First-principles data

Formula, Symmetry, Case, Method, Formation energy [eV per atom], expt.
H6 K2 Ru1, Fm3̄m, -, r²SCAN+rVV10, 0.0, -
Al5 Bi6 Ir1 O36 W6, P321, -, r2SCAN, -2.2, -
Pd4AsSe7, P21, -, r2SCAN, -0.3, -
MnHAsO4·H2O, P21, -, r²SCAN+U+rVV10, -1.4, -
Au1 Sc1 Si1, P6̄m2, -, r2SCAN, -0.8, -
Bi4 S9 Y2, C2/m, -, r²SCAN+rVV10, -1.1, -
O3 Te1, P6₃/mmc, -, r2SCAN, -0.9, O3 Te1 (R-3c): formation enthalpy -348 kJ/mol (298 K)
Au6 Nb5 Pd4, P4₂/n, -, r2SCAN, -0.2, -
Bi3Ru3O11, Pn-3, -, r2SCAN, -1.2, -
Th3Ge5, P-62m, -, r2SCAN, -0.7, -
Ba8 O23 Pd8, P1̄, spin polarization neglected, r2SCAN, -1.7, -
I1 O3 Th1 Y1, P3̄m1, -, r2SCAN, -3.6, -
La9Ta2PoO21, P1, -, r²SCANh, -3.4, -
Rh16 Sc6 Si7, Fm3̄m, -, r2SCAN, -1.0, -
CdZn4Te5, P3m1, -, r²SCAN+rVV10, -0.5, -
Ga2 Lu2 O7 Zn1, P6₃mc, -, r2SCAN, -2.7, -